Relaxed structures from a DFT study of the etch step (*O)2SiF2 + HF(g) + H2O(g) → (*O)SiF3 + *OH + H2O(g) (HF breaking the Si-O back bond, with H2O as the proton's relay; once the site has reacted with 1 HF) on amorphous SiO2 with 1.4 free OH per nm²

They can include metastable forms, forms that only their symmetry keeps from distorting, and reference structures, such as a clean host or a free molecule. Many lattices were held, and may come from another functional. Learned potentials proposed many of the starting structures, and made any amorphous part.

A slab (3 F, 11 H, 58 O and 29 Si atoms), relaxed in r2SCAN+rVV10 with the first 34 atoms held:
101
Lattice="12.0481 0 0 -0.1842 12.0409 0 0 0 25" pbc="T T F"
H 6.495 8.504 6
H 1.397 2.37 6.221
H 5.891 4.253 6.189
H 11.44 11.547 6.235
O 0.269 11.591 6.618
O 0.771 2.226 6.933
O 8.161 3.645 7.092
H 10.633 4.226 7.212
Si 6.606 3.958 7.436
Si 6.571 8.685 7.449
Si 0.771 0.764 7.654
O 7.192 10.182 7.744
H 2.94 4.14 7.884
Si 9.444 3.98 8.027
O 5.941 2.668 8.148
O 7.549 7.546 8.092
O 5.076 8.57 8.086
O 2.237 0.405 8.21
O 6.488 5.182 8.481
O 9.145 0.083 8.704
O 11.695 0.874 8.784
O 9.067 5.368 8.81
O 3.884 10.753 8.875
O 9.703 2.679 8.951
Si 7.654 6.183 8.968
Si 7.948 10.878 9.001
Si 3.326 0.06 9.347
Si 10.2 1.178 9.301
Si 4.285 9.267 9.312
O 8.806 9.659 9.647
O 2.968 8.441 9.835
O 6.863 11.426 10.101
O 5.329 9.28 10.562
O 2.308 11.819 10.685
Si 3.027 4.28 9.38
O 4.465 1.146 9.643
Si 5.366 2.467 9.626
O 2.994 5.868 9.614
O 4.423 3.711 10.021
O 1.821 3.567 10.209
O 6.708 2.339 10.531
O 7.297 6.413 10.527
Si 2.826 7.065 10.661
O 10.39 1.08 10.881
Si 9.129 9.435 11.261
O 1.398 6.952 11.418
O 9.102 3.192 11.646
O 11.763 3.235 11.718
O 4.089 7.115 11.689
O 10.584 9.988 11.684
Si 7.068 11.527 11.699
Si 7.688 2.439 11.782
Si 1.332 3.359 11.757
O 8.958 7.904 11.759
Si 10.473 2.317 11.938
Si 5.013 8.435 11.943
Si 7.623 6.993 11.998
O 7.997 10.281 12.074
Si 1.992 0.292 12.153
O 8.162 0.842 12.171
O 1.953 1.931 12.266
O 6.42 7.942 12.536
O 0.322 11.772 12.507
O 1.736 4.696 12.625
O 5.761 11.808 12.599
Si 1.077 6.2 12.834
O 4.209 9.427 12.898
O 6.842 2.976 13.005
Si 11.273 10.661 13.009
O 7.764 5.812 13.085
O 11.546 5.975 13.168
O 2.864 11.758 13.244
O 10.388 1.597 13.357
O 0.063 9.512 13.789
Si 9.136 0.552 13.919
Si 3.598 10.483 13.946
O 10.052 11.318 13.9
O 1.588 7.267 13.965
Si 6.015 11.992 14.257
O 7.6 11.622 14.39
H 11.841 1.148 14.505
Si 10.719 6.059 14.548
Si 7.121 2.604 14.573
F 10.064 7.515 14.58
F 0.156 3.772 14.72
Si 7.922 5.397 14.668
Si 1.199 8.717 14.664
O 8.543 1.865 14.792
O 9.514 5.03 14.754
O 2.502 9.678 14.798
O 5.977 1.465 14.855
O 4.841 11.047 14.855
H 0.229 2.867 15.074
O 7.108 4.086 15.215
H 1.139 0.971 15.274
O 0.268 1.38 15.323
H 7.789 7.467 15.495
O 7.44 6.584 15.643
F 11.644 6.047 15.831
O 0.706 8.503 16.176
H 0.327 7.653 16.417

A slab (3 F, 11 H, 58 O and 29 Si atoms), relaxed in r2SCAN+rVV10 with the first 34 atoms held:
101
Lattice="12.0481 0 0 -0.1842 12.0409 0 0 0 25" pbc="T T F"
H 6.495 8.504 6
H 1.397 2.37 6.221
H 5.891 4.253 6.189
H 11.44 11.547 6.235
O 0.269 11.591 6.618
O 0.771 2.226 6.933
O 8.161 3.645 7.092
H 10.633 4.226 7.212
Si 6.606 3.958 7.436
Si 6.571 8.685 7.449
Si 0.771 0.764 7.654
O 7.192 10.182 7.744
H 2.94 4.14 7.884
Si 9.444 3.98 8.027
O 5.941 2.668 8.148
O 7.549 7.546 8.092
O 5.076 8.57 8.086
O 2.237 0.405 8.21
O 6.488 5.182 8.481
O 9.145 0.083 8.704
O 11.695 0.874 8.784
O 9.067 5.368 8.81
O 3.884 10.753 8.875
O 9.703 2.679 8.951
Si 7.654 6.183 8.968
Si 7.948 10.878 9.001
Si 3.326 0.06 9.347
Si 10.2 1.178 9.301
Si 4.285 9.267 9.312
O 8.806 9.659 9.647
O 2.968 8.441 9.835
O 6.863 11.426 10.101
O 5.329 9.28 10.562
O 2.308 11.819 10.685
Si 3.043 4.286 9.378
O 4.465 1.143 9.643
Si 5.371 2.459 9.625
O 3.022 5.871 9.602
O 4.432 3.704 10.026
O 1.83 3.579 10.209
O 6.718 2.305 10.521
O 7.31 6.403 10.531
Si 2.838 7.062 10.658
O 10.391 1.088 10.885
Si 9.121 9.424 11.261
O 1.408 6.932 11.395
O 9.087 3.192 11.637
O 11.767 3.251 11.727
O 4.098 7.11 11.686
O 10.566 10.016 11.667
Si 7.054 11.509 11.7
Si 7.677 2.431 11.783
Si 1.343 3.378 11.753
O 8.961 7.898 11.754
Si 10.469 2.345 11.907
Si 5.023 8.427 11.946
Si 7.639 6.973 12.014
Si 1.983 0.294 12.149
O 7.983 10.269 12.076
O 8.178 0.826 12.194
O 1.941 1.94 12.276
O 6.429 7.931 12.531
O 0.302 11.8 12.497
O 5.747 11.824 12.587
O 1.723 4.694 12.653
Si 1.05 6.222 12.824
O 4.211 9.424 12.893
O 6.814 2.951 12.993
Si 11.258 10.678 12.992
O 7.767 5.784 13.091
O 11.532 6.046 13.131
O 2.85 11.751 13.234
O 10.383 1.636 13.351
O 0.042 9.53 13.764
Si 9.064 0.525 13.886
Si 3.574 10.469 13.938
O 10.029 11.353 13.873
O 1.587 7.285 13.951
Si 5.978 11.987 14.254
H 11.271 1.788 14.369
O 7.558 11.598 14.387
F 9.991 7.228 14.544
Si 7.09 2.603 14.571
Si 10.828 5.784 14.615
O 9.5 4.841 14.75
Si 7.964 5.362 14.675
Si 1.163 8.722 14.655
O 8.517 1.846 14.764
F 11.871 4.353 14.766
O 2.476 9.675 14.788
O 4.809 11.044 14.848
O 5.953 1.458 14.856
H 0.731 1.697 15.111
O 11.877 2.022 15.233
H 11.886 3.069 15.183
O 7.064 4.078 15.203
H 8.086 7.333 15.628
O 7.523 6.553 15.667
F 11.487 6.219 16.033
O 0.658 8.547 16.163
H 0.1 7.781 16.357

A slab (3 F, 11 H, 58 O and 29 Si atoms), relaxed in r2SCAN+rVV10 with the first 34 atoms held:
101
Lattice="12.0481 0 0 -0.1842 12.0409 0 0 0 25" pbc="T T F"
H 6.495 8.504 6
H 1.397 2.37 6.221
H 5.891 4.253 6.189
H 11.44 11.547 6.235
O 0.269 11.591 6.618
O 0.771 2.226 6.933
O 8.161 3.645 7.092
H 10.633 4.226 7.212
Si 6.606 3.958 7.436
Si 6.571 8.685 7.449
Si 0.771 0.764 7.654
O 7.192 10.182 7.744
H 2.94 4.14 7.884
Si 9.444 3.98 8.027
O 5.941 2.668 8.148
O 7.549 7.546 8.092
O 5.076 8.57 8.086
O 2.237 0.405 8.21
O 6.488 5.182 8.481
O 9.145 0.083 8.704
O 11.695 0.874 8.784
O 9.067 5.368 8.81
O 3.884 10.753 8.875
O 9.703 2.679 8.951
Si 7.654 6.183 8.968
Si 7.948 10.878 9.001
Si 3.326 0.06 9.347
Si 10.2 1.178 9.301
Si 4.285 9.267 9.312
O 8.806 9.659 9.647
O 2.968 8.441 9.835
O 6.863 11.426 10.101
O 5.329 9.28 10.562
O 2.308 11.819 10.685
Si 3.033 4.289 9.381
O 4.467 1.141 9.639
Si 5.365 2.461 9.623
O 3.019 5.875 9.606
O 4.423 3.703 10.025
O 1.816 3.599 10.219
O 6.71 2.309 10.525
O 7.295 6.395 10.528
Si 2.839 7.065 10.663
O 10.388 1.081 10.887
Si 9.126 9.42 11.258
O 1.416 6.949 11.414
O 9.088 3.186 11.633
O 11.755 3.252 11.741
O 4.104 7.11 11.686
O 8.955 7.889 11.73
O 10.573 9.997 11.67
Si 7.053 11.501 11.698
Si 7.679 2.429 11.777
Si 1.332 3.379 11.763
Si 10.468 2.331 11.92
Si 5.027 8.427 11.945
Si 7.635 6.97 12.004
O 7.986 10.265 12.075
Si 1.984 0.298 12.152
O 8.173 0.823 12.197
O 1.942 1.941 12.256
O 6.433 7.929 12.534
O 0.31 11.777 12.483
O 5.749 11.82 12.588
O 1.687 4.702 12.668
Si 1.036 6.235 12.837
O 4.225 9.427 12.894
O 6.825 2.949 12.996
Si 11.266 10.67 12.993
O 7.752 5.769 13.075
O 11.502 6.107 13.117
O 2.869 11.755 13.22
O 10.365 1.638 13.368
O 0.033 9.521 13.787
Si 9.071 0.515 13.868
Si 3.581 10.478 13.93
O 10.02 11.337 13.855
O 1.568 7.283 13.981
Si 5.978 11.981 14.253
F 9.825 7.277 14.378
O 7.561 11.603 14.388
Si 7.077 2.596 14.569
Si 10.763 5.918 14.588
H 10.871 2.145 14.678
Si 7.938 5.371 14.661
Si 1.175 8.736 14.672
O 8.512 1.84 14.794
O 9.495 4.881 14.766
O 2.491 9.677 14.777
O 5.947 1.453 14.854
F 11.907 4.585 14.896
O 4.817 11.039 14.853
O 7.077 4.068 15.211
H 11.447 3.456 15.437
H 7.909 7.391 15.53
O 11.005 2.519 15.634
O 7.457 6.549 15.648
H 10.08 2.716 15.876
F 11.261 6.468 16.031
O 0.718 8.592 16.199
H 0.088 7.89 16.407

A slab (3 F, 11 H, 58 O and 29 Si atoms), relaxed in r2SCAN+rVV10 with the first 34 atoms held:
101
Lattice="12.0481 0 0 -0.1842 12.0409 0 0 0 25" pbc="T T F"
H 6.495 8.504 6
H 1.397 2.37 6.221
H 5.891 4.253 6.189
H 11.44 11.547 6.235
O 0.269 11.591 6.618
O 0.771 2.226 6.933
O 8.161 3.645 7.092
H 10.633 4.226 7.212
Si 6.606 3.958 7.436
Si 6.571 8.685 7.449
Si 0.771 0.764 7.654
O 7.192 10.182 7.744
H 2.94 4.14 7.884
Si 9.444 3.98 8.027
O 5.941 2.668 8.148
O 7.549 7.546 8.092
O 5.076 8.57 8.086
O 2.237 0.405 8.21
O 6.488 5.182 8.481
O 9.145 0.083 8.704
O 11.695 0.874 8.784
O 9.067 5.368 8.81
O 3.884 10.753 8.875
O 9.703 2.679 8.951
Si 7.654 6.183 8.968
Si 7.948 10.878 9.001
Si 3.326 0.06 9.347
Si 10.2 1.178 9.301
Si 4.285 9.267 9.312
O 8.806 9.659 9.647
O 2.968 8.441 9.835
O 6.863 11.426 10.101
O 5.329 9.28 10.562
O 2.308 11.819 10.685
Si 3.042 4.29 9.372
O 4.466 1.141 9.636
Si 5.361 2.462 9.622
O 3.077 5.881 9.553
O 4.42 3.7 10.027
O 1.822 3.632 10.229
O 6.688 2.331 10.541
O 7.334 6.383 10.546
Si 2.88 7.047 10.63
O 10.347 1.048 10.887
O 1.452 6.903 11.342
Si 9.124 9.444 11.261
O 9.086 3.2 11.597
O 11.754 3.173 11.685
O 4.136 7.09 11.661
O 10.568 10.028 11.672
Si 7.049 11.526 11.7
Si 7.671 2.465 11.78
Si 1.315 3.348 11.754
O 8.974 7.915 11.759
Si 10.441 2.303 11.916
Si 5.031 8.422 11.94
Si 7.656 6.997 12.011
Si 1.968 0.29 12.148
O 7.995 10.297 12.078
O 8.119 0.864 12.206
O 1.976 1.933 12.249
O 6.457 7.971 12.511
O 0.275 11.823 12.461
O 11.368 6.048 12.614
O 5.725 11.789 12.583
O 1.604 4.659 12.707
Si 0.913 6.184 12.696
O 4.2 9.388 12.903
O 6.849 3.039 13.007
Si 11.229 10.731 12.99
H 10.91 5.461 13.247
O 7.771 5.863 13.18
O 2.793 11.685 13.243
O 10.298 1.689 13.38
O -0.002 9.592 13.805
Si 9.075 0.59 13.913
O 1.358 7.211 13.899
Si 3.538 10.42 13.942
O 10 11.378 13.877
Si 5.952 11.984 14.239
O 7.544 11.651 14.401
H 10.102 3.446 14.462
O 10.227 4.407 14.544
O 5.53 6.14 14.524
Si 7.059 2.624 14.574
Si 7.054 5.609 14.637
Si 1.077 8.663 14.597
F 9.901 7.732 14.652
O 5.91 1.475 14.802
O 8.481 1.892 14.841
O 2.447 9.553 14.77
O 4.773 11.039 14.843
H 4.86 5.718 15.067
O 7.002 4.083 15.265
H 10.587 4.55 15.427
O 7.888 6.481 15.731
Si 9.276 7.213 15.991
O 0.522 8.296 16.077
F 10.294 6.231 16.687
H 0.463 9.015 16.711
F 9.079 8.429 16.958

A slab (3 F, 11 H, 58 O and 29 Si atoms), relaxed in r2SCAN+rVV10 with the first 34 atoms held:
101
Lattice="12.0481 0 0 -0.1842 12.0409 0 0 0 25" pbc="T T F"
H 6.495 8.504 6
H 1.397 2.37 6.221
H 5.891 4.253 6.189
H 11.44 11.547 6.235
O 0.269 11.591 6.618
O 0.771 2.226 6.933
O 8.161 3.645 7.092
H 10.633 4.226 7.212
Si 6.606 3.958 7.436
Si 6.571 8.685 7.449
Si 0.771 0.764 7.654
O 7.192 10.182 7.744
H 2.94 4.14 7.884
Si 9.444 3.98 8.027
O 5.941 2.668 8.148
O 7.549 7.546 8.092
O 5.076 8.57 8.086
O 2.237 0.405 8.21
O 6.488 5.182 8.481
O 9.145 0.083 8.704
O 11.695 0.874 8.784
O 9.067 5.368 8.81
O 3.884 10.753 8.875
O 9.703 2.679 8.951
Si 7.654 6.183 8.968
Si 7.948 10.878 9.001
Si 3.326 0.06 9.347
Si 10.2 1.178 9.301
Si 4.285 9.267 9.312
O 8.806 9.659 9.647
O 2.968 8.441 9.835
O 6.863 11.426 10.101
O 5.329 9.28 10.562
O 2.308 11.819 10.685
Si 2.942 4.298 9.367
O 4.472 1.152 9.647
Si 5.322 2.517 9.627
O 2.956 5.886 9.586
O 4.318 3.716 9.996
O 1.718 3.63 10.222
O 7.337 6.421 10.535
O 6.573 2.633 10.639
Si 2.844 7.068 10.654
O 10.484 1.105 10.877
Si 9.115 9.48 11.294
O 1.428 6.952 11.43
O 9.129 3.252 11.539
Si 7.715 2.485 11.741
O 4.104 7.115 11.683
Si 7.091 11.599 11.674
O 8.137 0.917 11.831
Si 1.328 3.358 11.788
O 8.972 7.94 11.799
O 10.535 10.071 11.818
Si 10.43 2.329 11.93
O 11.763 3.223 11.909
Si 5.038 8.434 11.941
Si 7.65 6.998 12.012
O 7.97 10.319 12.085
Si 2.029 0.295 12.168
O 1.999 1.938 12.241
O 6.434 7.93 12.534
O 0.368 11.774 12.558
O 5.806 11.889 12.62
O 1.753 4.679 12.691
Si 1.134 6.213 12.843
O 4.266 9.437 12.908
O 7.765 5.803 13.099
O 11.592 5.987 13.143
Si 11.332 10.687 13.114
O 7.169 2.882 13.179
O 2.926 11.761 13.233
O 10.19 1.643 13.36
O 0.103 9.479 13.829
O 1.634 7.257 13.996
Si 3.667 10.502 13.95
Si 9.317 0.554 14.23
O 10.249 11.376 14.176
Si 6.267 0.004 14.252
O 7.708 11.726 14.299
O 9.619 4.869 14.582
Si 8.055 5.368 14.646
Si 10.983 5.684 14.599
Si 1.271 8.72 14.698
Si 7.331 2.558 14.757
O 2.58 9.674 14.802
O 4.921 11.08 14.848
O 6.129 1.467 14.981
O 8.72 1.784 15.247
O 7.283 4.072 15.326
F -0.007 4.858 15.441
F 10.768 7.058 15.353
O 7.801 6.662 15.558
O 0.847 8.523 16.237
H 0.025 8.064 16.425
H 9.74 2.755 16.484
H 8.112 6.544 16.47
H 11.11 3.373 16.83
O 10.227 3.222 17.188
H 9.635 4.587 17.455
F 9.315 5.506 17.565

A slab (3 F, 11 H, 58 O and 29 Si atoms), relaxed in r2SCAN+rVV10 with the first 34 atoms held:
101
Lattice="12.0481 0 0 -0.1842 12.0409 0 0 0 25" pbc="T T F"
H 6.495 8.504 6
H 1.397 2.37 6.221
H 5.891 4.253 6.189
H 11.44 11.547 6.235
O 0.269 11.591 6.618
O 0.771 2.226 6.933
O 8.161 3.645 7.092
H 10.633 4.226 7.212
Si 6.606 3.958 7.436
Si 6.571 8.685 7.449
Si 0.771 0.764 7.654
O 7.192 10.182 7.744
H 2.94 4.14 7.884
Si 9.444 3.98 8.027
O 5.941 2.668 8.148
O 7.549 7.546 8.092
O 5.076 8.57 8.086
O 2.237 0.405 8.21
O 6.488 5.182 8.481
O 9.145 0.083 8.704
O 11.695 0.874 8.784
O 9.067 5.368 8.81
O 3.884 10.753 8.875
O 9.703 2.679 8.951
Si 7.654 6.183 8.968
Si 7.948 10.878 9.001
Si 3.326 0.06 9.347
Si 10.2 1.178 9.301
Si 4.285 9.267 9.312
O 8.806 9.659 9.647
O 2.968 8.441 9.835
O 6.863 11.426 10.101
O 5.329 9.28 10.562
O 2.308 11.819 10.685
Si 2.948 4.304 9.368
O 4.474 1.151 9.647
Si 5.324 2.516 9.627
O 2.976 5.894 9.582
O 4.322 3.716 9.996
O 1.724 3.65 10.23
O 7.323 6.426 10.531
O 6.576 2.637 10.637
Si 2.837 7.067 10.656
O 10.473 1.099 10.875
Si 9.12 9.493 11.292
O 1.418 6.924 11.422
O 9.134 3.255 11.535
Si 7.717 2.494 11.743
O 4.099 7.124 11.688
Si 7.088 11.605 11.675
O 8.128 0.924 11.84
Si 1.329 3.365 11.793
O 8.971 7.949 11.792
O 10.539 10.081 11.813
Si 10.434 2.325 11.929
O 11.767 3.216 11.889
Si 5.034 8.439 11.944
Si 7.656 7.005 11.995
O 7.965 10.319 12.084
Si 2.028 0.307 12.165
O 2.02 1.95 12.237
O 0.352 11.818 12.537
O 6.431 7.916 12.556
O 5.802 11.89 12.621
O 1.735 4.68 12.712
Si 1.128 6.218 12.861
O 4.287 9.441 12.928
O 7.798 5.812 13.086
Si 11.337 10.716 13.104
O 7.174 2.916 13.176
O 11.591 6.02 13.203
O 2.914 11.753 13.233
O 10.194 1.643 13.355
O 0.153 9.531 13.793
O 1.684 7.289 13.96
Si 3.666 10.508 13.962
Si 9.319 0.566 14.242
O 10.244 11.38 14.165
Si 6.271 0.016 14.252
O 7.706 11.718 14.305
Si 10.876 6.054 14.646
Si 8.001 5.397 14.653
Si 1.273 8.727 14.682
Si 7.349 2.565 14.752
O 9.592 5.102 14.786
O 2.595 9.673 14.825
F 10.366 7.524 14.919
O 4.924 11.092 14.854
O 6.128 1.486 14.963
H 7.111 7.396 15.129
O 8.714 1.79 15.228
O 7.277 4.088 15.321
O 7.536 6.66 15.581
F 11.891 5.602 15.755
O 0.729 8.376 16.141
H -0.038 8.858 16.506
H 8.512 7.31 16.997
F 10.599 9.54 17.132
H 9.971 8.822 17.342
O 9.023 7.71 17.726
H 9.454 6.986 18.19

A slab (3 F, 11 H, 58 O and 29 Si atoms), relaxed in r2SCAN+rVV10 with the first 34 atoms held:
101
Lattice="12.0481 0 0 -0.1842 12.0409 0 0 0 25" pbc="T T F"
H 6.495 8.504 6
H 1.397 2.37 6.221
H 5.891 4.253 6.189
H 11.44 11.547 6.235
O 0.269 11.591 6.618
O 0.771 2.226 6.933
O 8.161 3.645 7.092
H 10.633 4.226 7.212
Si 6.606 3.958 7.436
Si 6.571 8.685 7.449
Si 0.771 0.764 7.654
O 7.192 10.182 7.744
H 2.94 4.14 7.884
Si 9.444 3.98 8.027
O 5.941 2.668 8.148
O 7.549 7.546 8.092
O 5.076 8.57 8.086
O 2.237 0.405 8.21
O 6.488 5.182 8.481
O 9.145 0.083 8.704
O 11.695 0.874 8.784
O 9.067 5.368 8.81
O 3.884 10.753 8.875
O 9.703 2.679 8.951
Si 7.654 6.183 8.968
Si 7.948 10.878 9.001
Si 3.326 0.06 9.347
Si 10.2 1.178 9.301
Si 4.285 9.267 9.312
O 8.806 9.659 9.647
O 2.968 8.441 9.835
O 6.863 11.426 10.101
O 5.329 9.28 10.562
O 2.308 11.819 10.685
Si 2.953 4.296 9.369
O 4.469 1.154 9.646
Si 5.324 2.514 9.624
O 2.948 5.885 9.596
O 4.34 3.727 9.995
O 1.742 3.607 10.213
O 7.33 6.41 10.538
O 6.59 2.592 10.621
Si 2.83 7.07 10.659
O 10.446 1.084 10.879
Si 9.123 9.478 11.286
O 1.414 6.966 11.438
O 9.126 3.24 11.551
Si 7.709 2.483 11.747
O 4.099 7.116 11.683
Si 7.084 11.586 11.677
O 11.761 3.214 11.812
Si 1.325 3.355 11.78
O 8.971 7.938 11.784
O 10.55 10.058 11.792
O 8.117 0.909 11.909
Si 10.441 2.322 11.925
Si 5.032 8.432 11.941
Si 7.654 6.997 12.005
O 7.98 10.316 12.085
Si 2.024 0.304 12.164
O 2.006 1.942 12.242
O 6.432 7.922 12.539
O 0.353 11.797 12.534
O 5.791 11.854 12.618
O 1.752 4.692 12.65
Si 1.122 6.204 12.848
O 4.264 9.428 12.92
O 7.811 5.825 13.115
Si 11.336 10.693 13.086
O 7.122 2.936 13.153
O 11.586 6.001 13.18
O 2.914 11.752 13.231
O 10.215 1.633 13.355
O 0.142 9.507 13.791
O 1.65 7.258 13.988
Si 3.656 10.501 13.952
O 10.216 11.353 14.127
Si 9.294 0.543 14.176
Si 6.07 12.031 14.248
O 7.688 11.697 14.324
F 0.137 3.588 14.642
Si 10.79 6.062 14.568
Si 7.295 2.57 14.72
Si 7.984 5.396 14.69
F 10.154 7.517 14.675
Si 1.274 8.72 14.673
O 9.582 5.031 14.773
O 2.577 9.678 14.819
O 6.103 1.469 14.941
O 4.91 11.073 14.857
O 8.684 1.793 15.177
O 7.248 4.071 15.327
H 11.714 3.208 15.407
H 7.76 7.481 15.457
O 7.508 6.58 15.675
F 11.733 5.957 15.841
H 9.996 2.56 16.16
O 0.751 8.498 16.179
H 0.438 7.624 16.423
O 10.878 2.701 16.557
H 10.769 3.395 17.216

A slab (3 F, 11 H, 58 O and 29 Si atoms), relaxed in r2SCAN+rVV10 with the first 34 atoms held:
101
Lattice="12.0481 0 0 -0.1842 12.0409 0 0 0 25" pbc="T T F"
H 6.495 8.504 6
H 1.397 2.37 6.221
H 5.891 4.253 6.189
H 11.44 11.547 6.235
O 0.269 11.591 6.618
O 0.771 2.226 6.933
O 8.161 3.645 7.092
H 10.633 4.226 7.212
Si 6.606 3.958 7.436
Si 6.571 8.685 7.449
Si 0.771 0.764 7.654
O 7.192 10.182 7.744
H 2.94 4.14 7.884
Si 9.444 3.98 8.027
O 5.941 2.668 8.148
O 7.549 7.546 8.092
O 5.076 8.57 8.086
O 2.237 0.405 8.21
O 6.488 5.182 8.481
O 9.145 0.083 8.704
O 11.695 0.874 8.784
O 9.067 5.368 8.81
O 3.884 10.753 8.875
O 9.703 2.679 8.951
Si 7.654 6.183 8.968
Si 7.948 10.878 9.001
Si 3.326 0.06 9.347
Si 10.2 1.178 9.301
Si 4.285 9.267 9.312
O 8.806 9.659 9.647
O 2.968 8.441 9.835
O 6.863 11.426 10.101
O 5.329 9.28 10.562
O 2.308 11.819 10.685
Si 2.943 4.294 9.366
O 4.472 1.152 9.648
Si 5.323 2.517 9.627
O 2.948 5.883 9.59
O 4.32 3.717 9.996
O 1.718 3.615 10.211
O 7.344 6.417 10.539
O 6.577 2.632 10.638
Si 2.835 7.069 10.653
O 10.491 1.107 10.876
Si 9.117 9.483 11.292
O 1.413 6.95 11.425
O 9.137 3.25 11.538
Si 7.72 2.485 11.74
O 4.094 7.118 11.684
Si 7.092 11.599 11.674
O 8.14 0.916 11.832
Si 1.34 3.354 11.782
O 8.978 7.945 11.796
O 10.537 10.081 11.806
Si 10.439 2.328 11.931
O 11.772 3.228 11.914
Si 5.035 8.432 11.942
Si 7.66 7.001 12.015
O 7.971 10.319 12.085
Si 2.033 0.295 12.168
O 2.01 1.937 12.239
O 6.432 7.923 12.531
O 0.369 11.782 12.557
O 5.808 11.889 12.621
O 1.799 4.68 12.662
Si 1.17 6.206 12.847
O 4.266 9.43 12.92
O 7.793 5.822 13.114
Si 11.338 10.687 13.103
O 7.174 2.887 13.177
O 11.658 5.934 13.247
O 2.929 11.759 13.232
O 10.198 1.636 13.357
O 0.119 9.469 13.791
O 1.698 7.265 13.971
Si 3.666 10.502 13.956
Si 9.322 0.549 14.226
O 10.253 11.367 14.171
Si 6.27 0.005 14.252
O 7.711 11.722 14.3
O 9.644 4.681 14.465
Si 11.139 5.19 14.574
Si 8.145 5.327 14.627
Si 1.278 8.711 14.673
Si 7.339 2.563 14.756
O 2.569 9.689 14.815
F 0.014 3.952 14.925
O 4.922 11.084 14.851
O 6.135 1.471 14.978
O 8.725 1.78 15.243
O 7.3 4.081 15.322
O 8.101 6.607 15.588
F 11.293 6.164 15.815
O 0.786 8.478 16.184
H 0.151 7.778 16.358
H 9.723 2.741 16.483
H 8.358 6.403 16.507
H 11.106 3.214 16.991
O 10.169 3.209 17.214
H 9.543 4.553 17.585
F 9.128 5.408 17.793

A slab (3 F, 9 H, 57 O and 29 Si atoms), relaxed in r2SCAN+rVV10 with the first 34 atoms held:
98
Lattice="12.0481 0 0 -0.1842 12.0409 0 0 0 25" pbc="T T F"
H 6.495 8.504 6
H 1.397 2.37 6.221
H 5.891 4.253 6.189
H 11.44 11.547 6.235
O 0.269 11.591 6.618
O 0.771 2.226 6.933
O 8.161 3.645 7.092
H 10.633 4.226 7.212
Si 6.606 3.958 7.436
Si 6.571 8.685 7.449
Si 0.771 0.764 7.654
O 7.192 10.182 7.744
H 2.94 4.14 7.884
Si 9.444 3.98 8.027
O 5.941 2.668 8.148
O 7.549 7.546 8.092
O 5.076 8.57 8.086
O 2.237 0.405 8.21
O 6.488 5.182 8.481
O 9.145 0.083 8.704
O 11.695 0.874 8.784
O 9.067 5.368 8.81
O 3.884 10.753 8.875
O 9.703 2.679 8.951
Si 7.654 6.183 8.968
Si 7.948 10.878 9.001
Si 3.326 0.06 9.347
Si 10.2 1.178 9.301
Si 4.285 9.267 9.312
O 8.806 9.659 9.647
O 2.968 8.441 9.835
O 6.863 11.426 10.101
O 5.329 9.28 10.562
O 2.308 11.819 10.685
Si 3.04 4.29 9.374
O 4.468 1.137 9.631
Si 5.36 2.459 9.622
O 3.109 5.882 9.561
O 4.413 3.693 10.028
O 1.812 3.655 10.23
O 6.679 2.341 10.543
O 7.32 6.415 10.537
Si 2.888 7.047 10.63
O 10.343 1.046 10.883
O 1.464 6.906 11.338
Si 9.115 9.449 11.264
O 9.07 3.194 11.592
O 11.726 3.172 11.657
Si 1.279 3.351 11.746
O 4.146 7.096 11.682
O 10.555 10.02 11.693
Si 7.045 11.528 11.704
Si 7.663 2.45 11.786
O 8.996 7.898 11.763
Si 10.42 2.299 11.926
Si 5.033 8.452 11.946
Si 7.656 6.989 12.01
Si 1.96 0.293 12.147
O 7.966 10.27 12.073
O 8.109 0.854 12.183
O 1.947 1.937 12.233
O 6.443 7.948 12.536
O 0.279 11.794 12.473
H 10.783 6.804 12.574
O 5.72 11.775 12.589
O 1.537 4.671 12.698
O 11.351 6.028 12.651
Si 0.905 6.203 12.701
O 4.196 9.394 12.915
O 6.847 3.015 13.019
Si 11.219 10.727 13.018
O 7.762 5.834 13.147
O 2.799 11.702 13.235
H 4.891 5.937 13.262
O 10.295 1.654 13.368
O -0.044 9.555 13.822
O 1.362 7.232 13.882
O 10.002 11.364 13.917
Si 9.092 0.596 13.951
Si 3.531 10.442 13.951
O 5.233 5.529 14.065
Si 5.955 11.982 14.25
O 7.55 11.643 14.387
Si 6.793 5.51 14.46
Si 7.071 2.614 14.595
F 8.812 8.423 14.612
Si 1.072 8.666 14.617
O 5.917 1.466 14.817
O 2.427 9.576 14.757
O 4.763 11.049 14.847
O 8.484 1.877 14.865
O 7.03 4.09 15.252
O 7.172 6.637 15.569
Si 7.833 8.065 15.793
F 6.73 9.173 15.879
O 0.534 8.262 16.083
H 0.28 8.956 16.694
F 8.66 8.097 17.122
